| compound | symmetry | system | functional | remark | result |
|---|---|---|---|---|---|
| the reactant complex of the gas-phase protolysis PtCl2(CO)2 + CH3SH → Pt(CH3S)Cl(CO)2 + HCl | - | singlet | ωB97M-V//ωB97X-D3(BJ) | not checked against measurements | H − H(separated reactants) at 298 K -22.4 kJ/mol |
| clean m-WO3(001) | - | ligand transfer O* + SO2Cl2 → O-SO2Cl* + Cl*, which hands Cl to a top W atom (originally bonded to 5 O), periodic surface cell, 1.08 nm² in area | r2SCAN+rVV10 | - | ΔE_ZPE for the barrier measured from the adsorbed state -0.03 eV; change in zero-point energy from the separated reactants to the transition state 0.00 eV; zero-point correction to the adsorption energy before reaction 0.03 eV; zero-point vibrational energy correction to the reaction energy, separated reactants to product 0.07 eV |
| single Ag adatom at a densely packed step edge of Nb(110) | - | - | RPBE | the same calculation in r2SCAN+rVV10 missed its lab check on metal adatoms; the slab's magnetism may be an artefact | adsorption energy at the base of the step, with respect to an isolated atom (negative means binding) -2.610 eV |
| Al7BN8 | Cm | Ru on Al's site, an ordered alloy, on the 4b site with 4 N neighbours at a mean 1.90 Å | DD-RSH-CAM | less sure for a partly filled d or f shell | (0/-1) charge transition level above the VBM 3.62 eV; (0/-1) charge transition level below the CBM 2.27 eV; (-1/-2) charge transition level above the VBM 4.51 eV; (-1/-2) charge transition level below the CBM 1.38 eV; (-2/-3) charge transition level above the VBM 4.87 eV; (-2/-3) charge transition level below the CBM 1.02 eV |
| H atom transfer from adsorbed CH3N to the Al-terminated NiAl(100) surface, leaving CH2N* | - | - | RPBE//rev-vdW-DF2 | not checked against measurements | energy change of the surface reaction, each species adsorbed on its own 0.09 eV |
| alpha-GaN | - | Li_Ga–O_N pair, spin magnetic moments of 1 and 0 μB in charge states 0 and -1, respectively | r²SCAN | - | ΔQ in the one-dimensional configuration coordinate diagram (0/-1) 1.31 amu^½ Å; maximum atomic displacement between charge states 0 and -1 0.17 angstrom |
| amorphous indium gallium oxide with an atomic In:Ga ratio of 1:2 | - | Ga atom (bonded to 5 O; 3.77 Å from the defect) at an O vacancy holding one H (charge -1; as H on metal; the missing O was bonded to 3 In and 1 Ga; nearest metals Ga at 1.8 Å, In at 2.2 Å, In at 2.4 Å, In at 2.7 Å and Ga at 2.8 Å) | LAK on r2SCAN geometries | such values missed their lab check; a learned potential made the glass; metals trap two of the electrons, and in HSE06 such forms are almost never as stable as charge +1; includes a lasting rearrangement of the glass | ⁷¹Ga C_Q -9.9 MHz |
| interstitially incorporated Ni in amorphous TiO2 | - | E_F = E_CBM − E_g/2 | PBEsol on r2SCAN geometries | not checked against measurements; a learned potential made the glass | energetically favored charge state 2 e |
| amorphous In-Ga-Zn-O (In:Ga:Zn = 2:1:2) | - | Ga atom (bonded to 5 O; 3.40 Å from the defect) at interstitial H (charge -1; as H on metal; nearest metals Zn at 1.7 Å, Ga at 2.0 Å, Zn at 2.0 Å, Ga at 3.1 Å and Zn at 3.2 Å) | r²SCAN | not checked against measurements; a learned potential made the glass; usually not the lowest form at this charge; without the cell's charged background, about 0.2 eV higher per unit of positive charge; with the core hole its sign may differ | initial-state Ga 1s binding energy relative to the average for gallium in the defect-free film -0.02 eV; initial-state Ga 1s core-level shift (CLS) from the same atom's binding energy in the pristine structure 0.01 eV |
| beta-Ga2O3 | C2/m, no. 12 | Ca_Ga–Cl_O pair, most stable configuration of each charge state | r²SCAN | not checked against measurements | minimum principal component of the elastic dipole tensor for q = 0 (positive = expansive) 22.0 eV; intermediate eigenvalue of the elastic dipole tensor in charge state 0 (positive for lattice expansion) 25.0 eV; maximum eigenvalue of the elastic dipole tensor P_ij for q = 0 (positive = expansive) 28.2 eV |
| regular Si-O bond near the interface of SiO2 on relaxed Si0.25Ge0.75(001) | - | 2.1 Å into the amorphous SiO2 from interface 1, total charge 0, reaction: among the atoms of Si-O + H2, a step that breaks Si-O and H-H and forms Si-H and O-H | r2SCAN+rVV10 + transition-state theory with a kT/h prefactor | one path at one site in one model; a more direct path may be much lower; not checked against measurements | log10 k_f (k_f in s⁻¹, ZPE-corrected) at 125 °C -27.0; log10 k_f (k_f in s⁻¹, ZPE-corrected) at 400 °C -10.5; log10 of the reverse-reaction rate per second with zero-point vibrational energy correction, 125 °C -0.5; log10 of the reverse-reaction rate per second with zero-point vibrational energy correction, 400 °C 5.2 |
| ZnInGaO4 | R3m, no. 160 | Al_In center, chemically ordered cell with 1 × 10²⁰ neutral defects per cm³, at 300 K within the relaxation time approximation | PBEsol (partly with r2SCAN force constants) + T-matrix and Boltzmann transport | the same calculation in r2SCAN missed its lab check; the real, disordered material conducts heat much less well | phonon mean free path Λ corresponding to a normalized cumulative thermal conductivity of 50% 180 nm |